Q: What does AM05 give for gallium on the silicon site (site 2 of 4) in Si3C2Ge (Pmm2) (1 in 12)?
A: The DOS within ~0.4 eV of EF is 0.110 states/eV per atom.

Task: estimate the DFT-PBE result for niobium on the tungsten site in MoPt2-type WPt2 (1 in 9).
Answer: DOS within ~0.4 eV of EF 0.514 states/eV per atom

Q: What does SCAN give for VWN2 (Pmm2)?
A: The DOS within ~0.4 eV of EF is 0.440 states/eV per atom.

Q: What does DFT (LDA) give for a neutral O vacancy (next to 1 Nb and 2 Ti) in TiNbO4 (P-421m) (24-atom cell)?
A: The DOS within ~0.4 eV of EF is 0.593 states/eV per atom.

Task: estimate the r²SCAN+rVV10 result for TiVO4 (P21).
Answer: DOS within ~0.4 eV of EF 0.231 states/eV per atom, near-EF spin polarization 96.86 % and largest local spin magnetic moment μ_spin 1.012 Bohr magnetons

Q: What does DFT-PBE give for Ta2AsP (Amm2)?
A: The DOS within ~0.4 eV of EF is 0.335 states/eV per atom.

Task: estimate the r²SCAN+rVV10 result for Pt3SeS5 (P3m1).
Answer: DOS within ~0.4 eV of EF 0.116 states/eV per atom

Q: What does DFT-PBEsol give for Sn3Si5 (I-42m)?
A: The DOS within ~0.4 eV of EF is 0.421 states/eV per atom.

Q: What does DFT-r2SCAN give for a neutral oxygen interstitial defect in Ti3MoAl8 (Imm2) (24-atom cell)?
A: The DOS within ~0.4 eV of EF is 0.533 states/eV per atom.

Q: What does DFT-PBEsol give for As substituting for Ge (site 1 of 5) in Mo4Ge5Si3 (Pm) (10% As)?
A: The DOS within ~0.4 eV of EF is 0.143 states/eV per atom.

Q: What does DFT-r2SCAN give for carbon on the nitrogen site (site 2 of 4) in HfZr5N6 (P2/m) (1 in 12)?
A: The DOS within ~0.4 eV of EF is 0.302 states/eV per atom.

Task: estimate the vdW-DF2 result for a neutral missing silicon atom (site 2 of 4) in SnSi4Ge5 (Cm) (30-atom cell).
Answer: DOS within ~0.4 eV of EF 0.210 states/eV per atom

Q: What does rSCAN give for WMoSi4 (Cmmm)?
A: The DOS within ~0.4 eV of EF is 0.098 states/eV per atom.

Q: What does DFT-PBEsol give for CuIr3 (Pm-3m)?
A: The DOS within ~0.4 eV of EF is 1.366 states/eV per atom, the GH is 130.6 GPa, the polycrystalline Young's modulus (Hill) is 345.2 GPa, the highest Gamma-point phonon wavenumber of the calculated cell is 212.5 cm⁻¹, the direction-averaged Drude plasma frequency is 6.504 eV and the ρ0λ averaged over transport directions is 5.072 10⁻¹⁶ Ω m².

Task: estimate the rev-vdW-DF2 result for phosphorus on the selenium site (next to 3 Hf) in HfTaSe4 (P-3m1) (1 in 16).
Answer: DOS within ~0.4 eV of EF 0.367 states/eV per atom

Task: estimate the DFT (LDA) result for iron on the nickel site in CaF2-type NiSi2 (1 in 16) (remark: doubtful).
Answer: DOS within ~0.4 eV of EF 0.294 states/eV per atom

Q: What does DFT-PBEsol give for rocksalt ZrC (Fm-3m)?
A: The DOS within ~0.4 eV of EF is 0.165 states/eV per atom.

Q: What does DFT-PBEsol give for gold on the platinum site (site 2 of 8) in Pt2GeSi (Pm) (1 in 16)?
A: The DOS within ~0.4 eV of EF is 0.281 states/eV per atom.

Q: What does r²SCAN+rVV10 give for a neutral platinum antisite on the scandium site in CaScPt4 (F-43m) (24-atom cell)?
A: The DOS within ~0.4 eV of EF is 0.625 states/eV per atom.

Q: What does DFT-PBEsol give for a two-dimensional crystal of Nb2STe3?
A: The DOS within ~0.4 eV of EF is 0.700 states/eV per atom.

Task: estimate the DFT-PBE result for chlorine on the boron site (site 1 of 3) in hP12-WB2 (P63/mmc) (1 in 32).
Answer: DOS within ~0.4 eV of EF 0.305 states/eV per atom

Task: estimate the PBE+D3(BJ) result for Nb substituting for Sn in ZrSnTe4 (P-3m1) (1 in 4).
Answer: DOS within ~0.4 eV of EF 0.484 states/eV per atom

Task: estimate the DFT-PBEsol result for nickel on the cobalt site in fluorite-type CoSi2 (1 in 8).
Answer: DOS within ~0.4 eV of EF 0.298 states/eV per atom

Q: What does DFT-PBE give for indium on the gallium site (next to 4 Ga and 8 Ta) in Ta2Ga3 (P4/m) (1 in 18)?
A: The DOS within ~0.4 eV of EF is 0.467 states/eV per atom.